Computed values

DFT-HSE06 run on tin selenide (Pnnm, No. 58) finished: total magnetic moment per atom = 0.00 μB/atom
r2SCAN+rVV10 run on Si₂(CN₂)N₂ (Cmc2₁, No. 36) finished: total magnetic moment per atom = 0.00 μB/atom
r2SCAN+U run on Sr₄Fe₄O₁₁ (Cmmm, No. 65) finished: total magnetic moment per atom = 0.00 μB/atom
DFT-PBEsol run on ScTi₃Zn₄ (Im-3m, No. 229) finished: total magnetic moment per atom = 0.00 μB/atom
r2SCANh run on vanadium monoxide (P6₃/mmc, No. 194) finished: total magnetic moment per atom = 0.00 μB/atom
DFT-r2SCAN run on pyrite-type palladium diarsenide finished: total magnetic moment per atom = 0.00 μB/atom
DFT-r2SCAN run on Ba₂TiMoO₆ (Fm-3m, No. 225) finished: total magnetic moment per atom = 0.00 μB/atom
DFT-HSE06 run on LaZnGa₂AlP₄O (P3m1, No. 156) finished: total magnetic moment per atom = 0.00 μB/atom
r2SCANh run on NaNb₃O₅F₆ (P6₃22, No. 182) finished: total magnetic moment per atom = 0.00 μB/atom
DFT-r2SCAN run on NaC₆ (R-3m, No. 166) finished: total magnetic moment per atom = 0.00 μB/atom
r2SCAN+rVV10 run on TlBiS4 (Ibca) finished: total magnetic moment per atom = 0.00 μB/atom
DFT-PBEsol run on PaMnC₂ (P4/nmm, No. 129) finished: total magnetic moment per atom = 0.40 μB/atom
DFT-r2SCAN run on AgNiCoO₄ (Pnma, No. 62) finished: total magnetic moment per atom = 0.00 μB/atom
DFT-r2SCAN run on NbGaAl₄ (P6₃22, No. 182) finished: total magnetic moment per atom = 0.00 μB/atom
r2SCAN+rVV10 run on SrThAsP (F-43m, No. 216) finished: total magnetic moment per atom = 0.00 μB/atom
DFT-r2SCAN run on LaPd₃Se₄ (Pm-3n, No. 223) finished: total magnetic moment per atom = 0.00 μB/atom
DFT-HSE06 run on ZnBeSe2 (P-4m2) finished: total magnetic moment per atom = 0.00 μB/atom
DFT-r2SCAN run on Ag₂AuSn₅P₆ (I-42m, No. 121) finished: total magnetic moment per atom = 0.00 μB/atom
DFT-HSE06 run on Gd₇ScW₁₂O₄₈ (R3, No. 146) (remark: the magnetic order is undecided) finished: total magnetic moment per atom = 0.10 μB/atom
DFT-r2SCAN run on Rb₂₂Ca₅O₁₆ (Pm, No. 6) finished: total magnetic moment per atom = 0.00 μB/atom
DFT-r2SCAN run on Au₅ZnSi (P4/mmm, No. 123) finished: total magnetic moment per atom = 0.00 μB/atom
r2SCAN+rVV10 run on beta-silver bismuth selenide finished: total magnetic moment per atom = 0.00 μB/atom
DFT-r2SCAN run on Sc2Ni6Ga (C2/m) finished: total magnetic moment per atom = 0.00 μB/atom
r2SCAN+rVV10 run on Cd2As3P (C2) finished: total magnetic moment per atom = 0.00 μB/atom